{"compound": "ScAlO3 (scandium orthoaluminate)", "space_group": "C2/m", "system": "(100) surface plane, 10.6 Å thick layer", "method": "DFT (PBE)", "ionization potential [eV]": 7.34}
{"compound": "Nb2AlN3", "space_group": "C2/m", "method": "DFT (PBEsol)", "average DOS within approximately ±0.4 eV of the Fermi level [states/eV per atom]": 0.322}
{"compound": "In2O3 (indium sesquioxide)", "space_group": "R3m", "system": "Ge substituting for In (Ge_In) (5-fold site), 1-in-14 replacement", "method": "PET-OMat-S+D3(BJ) (machine-learned potential)", "energy of substitution [eV]": -0.63}
{"compound": "HfSSe", "space_group": "P-3m1", "system": "sheet, 1 layer", "method": "DFT (PBE)", "remark": "doubtful: it includes the strain energy of another functional's geometry", "formation energy per atom [eV per atom]": -1.52}
{"compound": "KNaSbNbO6", "space_group": "F-43m", "system": "neutral Na vacancy, 40-atom cell, from the pure elements", "method": "DFT (r2SCAN)", "formation energy [eV]": 4.58}
{"compound": "SnSiO4", "space_group": "P-421m", "system": "(001) surface, 11.9 Å film", "method": "vdW-DF-cx", "remark": "doubtful: it includes the strain energy of another functional's geometry", "surface energy [J/m^2]": 2.73}
{"compound": "CdSiMoO6", "space_group": "P312", "system": "neutral vacancy on the O sublattice (V_O), 27-atom host supercell", "method": "DFT (PBEsol)", "largest displacement magnitude among host-lattice atoms [Å]": 0.427}
{"compound": "CsCNS(100) surface", "space_group": "Pnma", "system": "8.2 Å thick layer", "method": "HSE06@PBE", "ionization potential [eV]": 6.17}